{"compound": "MnFeGe", "space_group": "No. 59", "system": "(010) facet, 7.5 Å thick layer", "method": "r2SCAN", "density of states N(E) averaged over approximately EF ± 0.2 eV [states/eV per atom]": 0.667, "spin polarisation near the Fermi level [%]": -44.29, "maximum spin magnetic moment on a single atom [μB]": 4.043}
{"compound": "AgCdGaTe3", "space_group": "No. 8", "system": "(010) facet, 8.9 Å thick layer", "method": "r2SCAN", "conduction band minimum below the vacuum level [eV]": 3.64}
{"compound": "MoInO4", "space_group": "No. 65", "system": "(010) facet, 10.2 Å thick layer", "method": "r²SCAN+rVV10", "maximum spin magnetic moment on a single atom [μB]": 0.674}
{"compound": "Rb2KPdF6", "space_group": "No. 87", "system": "Vac_{Rb}^× defect, supercell size: 30 atoms, reference: pure elements", "method": "r²SCAN+rVV10", "formation energy E_f [eV]": 4.04}